First-principles data

CaAuIn2 in Cmcm was studied in optB88-vdW (remark: doubtful: it includes the strain energy of another functional's geometry), where its heat of formation equals -0.56 eV/atom.

Within r2SCAN-L, HfGeS in P4/nmm (remark: doubtful: it includes the strain energy of another functional's geometry) is found to have a heat of formation of -1.13 eV/atom.

Within AM05, MnCr2Se4 in P-1 (remark: doubtful: it includes the strain energy of another functional's geometry) is found to have a heat of formation of -0.42 eV/atom.

Within r2SCAN+rVV10, Cd2Mg3STe4 in R3m (remark: doubtful: it includes the strain energy of another functional's geometry) is found to have a heat of formation of -0.85 eV/atom.